Computed values

## Co2Se2BrCl (Pmm2)
r2SCAN+rVV10 results
volume per atom: 19.9 Å³ per atom